Computed values

According to r²SCAN (VASP, on a learned potential's structure), the Si jump around site 16 (Si-O-Si bond angles of 139° and 152°) along O-Si⁴⁺-O in Si(111)/SiO$_{2}$ interface model A has a formation energy referenced to the atom in crystalline Si of 4.22 eV, an energy after the jump minus energy before of 0.575 eV and a migration barrier height ΔE$_{m}$ of 2.47 eV.